[PBEsol] Ta2TiC3 (Immm), (001) surface, 4.7 Å film: electronic density of states near the Fermi level (within about 0.2 eV) = 0.698 states/eV per atom